DFT results

- rutile vanadium(IV) oxide(100) surface, 11.5 Å film: MACE-MPA-0 (machine-learned potential) surface energy 0.77 J/m2
- TiMoSi4 [F222], (110) surface, 8.2 Å film: PBE surface energy 2.29 J/m2
- TiCrH(110) surface [Amm2], 8.7 Å film: MACE-MPA-0 (machine-learned potential) surface energy 1.83 J/m2
- TiNbC2(10-10) surface [R-3m], 3.6 Å film: PET-MAD-S 1.6 (machine-learned potential) surface energy 3.08 J/m2
- fluorite-type nickel disilicide(111) surface, 9.3 Å film: LDA surface energy 1.27 J/m2
- wurtzite zinc(II) sulfide(10-10) surface, 9.8 Å film: PET-OMAD-S (machine-learned potential) surface energy 0.46 J/m2
- Fe2Mn(001) surface [I4/mmm], 15.9 Å film: MACE-MPA-0 (machine-learned potential) surface energy 2.75 J/m2
- Ba2LaNbO6(010) surface [C2/m], 6.1 Å film: AM05 (remark: doubtful: it includes the strain energy of another functional's geometry) surface energy 0.88 J/m2
- scheelite zirconium orthogermanate(001) surface, 10.5 Å film: PET-OMAD-S+D3(BJ) (machine-learned potential) surface energy 1.48 J/m2
- FePtNi2(110) surface [Pmmm], 6.3 Å film: LDA (remark: doubtful: it includes the strain energy of another functional's geometry) surface energy 2.52 J/m2
- Si3C(11-20) surface [P3m1], 10.1 Å film: r2SCAN surface energy 0.61 J/m2
- C49 zirconium disilicide(001) surface, 9.1 Å film: PET-OMAD-S (machine-learned potential) surface energy 1.72 J/m2
- NbWCr2N2(100) surface [P4/nmm], 6.0 Å film: PBE (remark: doubtful) surface energy 2.79 J/m2
- NiAs-type molybdenum mononitride(10-10) surface, 7.5 Å film: PBE (remark: doubtful: it includes the strain energy of another functional's geometry) surface energy 1.45 J/m2
- TiMoSi2(010) surface [P21/m], 9.9 Å film: PBEsol surface energy 2.26 J/m2
- NbMo2(100) surface [Fmmm], 4.8 Å film: PET-MAD-S 1.6 (machine-learned potential) surface energy 3.12 J/m2
- rutile-type silicon dioxide(100) surface, 4.2 Å film: RPBE (remark: doubtful: it includes the strain energy of another functional's geometry) surface energy 0.66 J/m2; vs lab value: SiO2 (amorphous): mean surface energy = 0.26 J/m² (296 K, total surface energy, anhydrous, heat of solution)
- W2MoN3(11-20) surface [P-6m2], 5.7 Å film: r2SCAN (remark: doubtful: it includes the strain energy of another functional's geometry) surface energy 1.91 J/m2
- HfWN2(11-20) surface [P-6m2], 8.8 Å film: PBEsol surface energy 2.65 J/m2
- SnO2 [I4/m], (100) surface, 16.2 Å film: SevenNet-l3i5 (machine-learned potential) surface energy 0.75 J/m2
- face-centered cubic aluminium(111) surface, 11.7 Å film: r2SCAN surface energy 0.94 J/m2; vs lab value: Al (Fm-3m): mean surface energy = 1.1 J/m² (300 K, approximate)
- NaSnS2(11-20) surface [R-3m], 3.8 Å film: PBE (remark: doubtful: it includes the strain energy of another functional's geometry) surface energy 0.34 J/m2
- MgZn4O5(100) surface [I-4], 3.6 Å film: PBEsol surface energy 1.79 J/m2
- CrB-type SrSi [Cmcm], (001) surface, 12.2 Å film: PBEsol (remark: doubtful: it includes the strain energy of another functional's geometry) surface energy 0.73 J/m2
- CoCuSi2(010) surface [Pmc21], 11.3 Å film: PET-OMat-S (machine-learned potential) surface energy 1.46 J/m2
- Pb5S3Se2(010) surface [Immm], 9.2 Å film: PBEsol (remark: doubtful: it includes the strain energy of another functional's geometry) surface energy 0.30 J/m2
- body-centered cubic tantalum metal(111) surface, 4.7 Å film: PBE (remark: doubtful: it includes the strain energy of another functional's geometry) surface energy 2.77 J/m2; vs lab value: Ta (Im-3m): mean surface energy = 2.5 J/m² (solid at melting point)
- AlGaAs2(010) surface [Cm], 9.9 Å film: AM05 (remark: doubtful: it includes the strain energy of another functional's geometry) surface energy 0.63 J/m2
- MgTe3(100) surface [P-421m], 11.7 Å film: PBEsol (remark: doubtful: the cells may differ in a second way, such as a distortion that only some of them made, so their differences needn't come from the stated change) surface energy -0.01 J/m2
- B2 MgAu [Pm-3m], (110) surface, 11.5 Å film: LDA (remark: doubtful: it includes the strain energy of another functional's geometry) surface energy 1.05 J/m2
- Pb3SSeTe(11-20) surface [P3m1], 8.7 Å film: PBEsol surface energy 0.34 J/m2
- MgCuO2(001) surface [I41/amd], 4.5 Å film: SevenNet-0 (machine-learned potential) surface energy 0.33 J/m2